crystal & space group & case & theory & valence band maximum below the vacuum level [eV] \\
\hline
I5 Na4 Tl1 (010) surface & Immm & film thickness 9.9 Å & PBEsol+D3 & 5.54 \\
Hg2 Mg1 Te3 (100) surface & Cmc21 & film thickness 13.7 Å & r2SCAN & 5.57 \\
Ga2AlP2Sb & Cm & (010) surface, 8.0 Å film & LDA & 5.24 \\
Pb1 S5 Sr4 (110) surface & I4/m & film thickness 6.7 Å & PBEsol & 4.08 \\